{"formula": "Hf2AsPS2", "sg": "Imm2", "xc": "DFT-r2SCAN", "CIE 1976 lightness": 69, "a* (CIELAB colour)": -4, "color parameter b*": -3, "CIELAB chroma C*": 5}
{"formula": "Zn17Pr2", "sg": "R-3m, no. 166", "xc": "DFT-r2SCAN", "CIE 1976 lightness": 82, "a* (CIELAB colour)": 1, "color parameter b*": -6, "CIELAB chroma C*": 6}
{"formula": "Fe2Ni3", "sg": "C2/m", "xc": "DFT-r2SCAN", "CIE 1976 lightness": 84, "a* (CIELAB colour)": 0.00, "color parameter b*": 2, "CIELAB chroma C*": 2}
{"formula": "AuZn6Ga12", "sg": "R-3", "xc": "DFT-r2SCAN", "CIE 1976 lightness": 92, "a* (CIELAB colour)": 0.00, "color parameter b*": 0.00, "CIELAB chroma C*": 0.00}
{"formula": "Ti4ScN5", "sg": "Immm, no. 71", "xc": "DFT-r2SCAN", "CIE 1976 lightness": 77, "a* (CIELAB colour)": 11, "color parameter b*": 57, "CIELAB chroma C*": 58}
{"formula": "Ga4CuSr", "sg": "Cmcm, no. 63", "xc": "DFT-r2SCAN", "CIE 1976 lightness": 88, "a* (CIELAB colour)": 0.00, "color parameter b*": 3, "CIELAB chroma C*": 3}
{"formula": "BiF4", "sg": "I41/amd, no. 141", "xc": "DFT-r2SCAN", "CIE 1976 lightness": 29, "a* (CIELAB colour)": -10, "color parameter b*": -1, "CIELAB chroma C*": 10}
{"formula": "PdNiY2", "sg": "P21/m, no. 11", "xc": "DFT-r2SCAN", "CIE 1976 lightness": 79, "a* (CIELAB colour)": 2, "color parameter b*": 2, "CIELAB chroma C*": 3}
{"formula": "Ir4Co5", "sg": "I4/mmm, no. 139", "xc": "DFT-r2SCAN", "CIE 1976 lightness": 87, "a* (CIELAB colour)": 1, "color parameter b*": 3, "CIELAB chroma C*": 3}
{"formula": "InIrCa4", "sg": "C2/c, no. 15", "xc": "DFT-r2SCAN", "CIE 1976 lightness": 78, "a* (CIELAB colour)": 2, "color parameter b*": 11, "CIELAB chroma C*": 11}
{"formula": "PtPdYLa", "sg": "Amm2, no. 38", "xc": "DFT-r2SCAN", "CIE 1976 lightness": 74, "a* (CIELAB colour)": 1, "color parameter b*": 2, "CIELAB chroma C*": 2}
{"formula": "YAg2Zn5", "sg": "Immm", "xc": "DFT-r2SCAN", "CIE 1976 lightness": 85, "a* (CIELAB colour)": -1, "color parameter b*": 10, "CIELAB chroma C*": 10}
{"formula": "Ir2NiGa", "sg": "P4/mmm", "xc": "DFT-r2SCAN", "CIE 1976 lightness": 81, "a* (CIELAB colour)": -1, "color parameter b*": 4, "CIELAB chroma C*": 4}
{"formula": "Ni4CBi2", "sg": "I4/mmm, no. 139", "xc": "DFT-r2SCAN", "CIE 1976 lightness": 81, "a* (CIELAB colour)": -2, "color parameter b*": 1, "CIELAB chroma C*": 2}
{"formula": "InY2B2", "sg": "Cmmm, no. 65", "xc": "DFT-r2SCAN", "CIE 1976 lightness": 77, "a* (CIELAB colour)": 2, "color parameter b*": 3, "CIELAB chroma C*": 4}
{"formula": "Al9Hf2Li", "sg": "P4/mmm, no. 123", "xc": "DFT-r2SCAN", "CIE 1976 lightness": 83, "a* (CIELAB colour)": -1, "color parameter b*": 0.00, "CIELAB chroma C*": 1}
{"formula": "ScCu3Zn2", "sg": "P63/mmc", "xc": "DFT-r2SCAN", "CIE 1976 lightness": 81, "a* (CIELAB colour)": 2, "color parameter b*": 16, "CIELAB chroma C*": 16}
{"formula": "Ir6NiMn", "sg": "P4/mmm, no. 123", "xc": "DFT-r2SCAN", "CIE 1976 lightness": 88, "a* (CIELAB colour)": 0.00, "color parameter b*": -2, "CIELAB chroma C*": 2}
{"formula": "SnNi5P", "sg": "P4/mmm, no. 123", "xc": "DFT-r2SCAN", "CIE 1976 lightness": 80, "a* (CIELAB colour)": 0.00, "color parameter b*": 8, "CIELAB chroma C*": 8}
{"formula": "Al4GaCu3Y2", "sg": "P-4m2, no. 115", "xc": "DFT-r2SCAN", "CIE 1976 lightness": 76, "a* (CIELAB colour)": -4, "color parameter b*": -1, "CIELAB chroma C*": 4}
{"formula": "Zn4Au2Pd", "sg": "Cmmm, no. 65", "xc": "DFT-r2SCAN", "CIE 1976 lightness": 89, "a* (CIELAB colour)": 0.00, "color parameter b*": 16, "CIELAB chroma C*": 16}
{"formula": "La3Au4Zn4", "sg": "Immm", "xc": "DFT-r2SCAN", "CIE 1976 lightness": 82, "a* (CIELAB colour)": -1, "color parameter b*": 5, "CIELAB chroma C*": 5}
{"formula": "AlInCa4", "sg": "C2/c, no. 15", "xc": "DFT-r2SCAN", "CIE 1976 lightness": 84, "a* (CIELAB colour)": -1, "color parameter b*": 10, "CIELAB chroma C*": 10}
{"formula": "Au5Y4Ba", "sg": "P4/mmm, no. 123", "xc": "DFT-r2SCAN", "CIE 1976 lightness": 69, "a* (CIELAB colour)": 8, "color parameter b*": 7, "CIELAB chroma C*": 11}
{"formula": "In2Zr9Mg", "sg": "P4/mmm, no. 123", "xc": "DFT-r2SCAN", "CIE 1976 lightness": 79, "a* (CIELAB colour)": 1, "color parameter b*": 3, "CIELAB chroma C*": 3}
{"formula": "Chevrel Mo6LiS8", "xc": "DFT-r2SCAN", "CIE 1976 lightness": 69, "a* (CIELAB colour)": 2, "color parameter b*": -3, "CIELAB chroma C*": 4}
{"formula": "CuAsS", "sg": "R-3m, no. 166", "xc": "r2SCAN+rVV10", "CIE 1976 lightness": 53, "a* (CIELAB colour)": -3, "color parameter b*": -9, "CIELAB chroma C*": 9}
{"formula": "Pd8As", "sg": "I4/mmm, no. 139", "xc": "DFT-r2SCAN", "CIE 1976 lightness": 87, "a* (CIELAB colour)": 0.00, "color parameter b*": 5, "CIELAB chroma C*": 5}
{"formula": "TbReB4", "sg": "Pbam", "xc": "DFT-r2SCAN", "CIE 1976 lightness": 72, "a* (CIELAB colour)": -1, "color parameter b*": 2, "CIELAB chroma C*": 2}
{"formula": "SnCuIrMg", "sg": "F-43m, no. 216", "xc": "DFT-r2SCAN", "CIE 1976 lightness": 68, "a* (CIELAB colour)": -1, "color parameter b*": -12, "CIELAB chroma C*": 12}
{"formula": "SrHfAs2", "sg": "R3m", "xc": "r2SCAN+rVV10", "CIE 1976 lightness": 66, "a* (CIELAB colour)": 8, "color parameter b*": 9, "CIELAB chroma C*": 12}
{"formula": "Pd2BaGe", "sg": "Pmmn, no. 59", "xc": "DFT-r2SCAN", "CIE 1976 lightness": 78, "a* (CIELAB colour)": -2, "color parameter b*": 18, "CIELAB chroma C*": 18}